DFT results

With MACE-MPA-0 (machine-learned potential), we obtain for tetragonal K4InBr5 in I4/m a shear modulus (Hill average) of 6.52 GPa, a Young's modulus (Hill average) of 17.07 GPa, an elastic constant C11 of 27.85 GPa, an elastic constant C12 of 9.65 GPa, an elastic constant C13 of 6.93 GPa and an elastic constant C33 of 31.63 GPa.
With SevenNet-l3i5 (machine-learned potential), we obtain for tetragonal Cr4Ga in I4/m a shear modulus (Hill average) of 37.96 GPa, a Young's modulus (Hill average) of 106.0 GPa, an elastic constant C11 of 244.8 GPa, an elastic constant C12 of 130.3 GPa, an elastic constant C13 of 148.2 GPa and an elastic constant C33 of 197.6 GPa.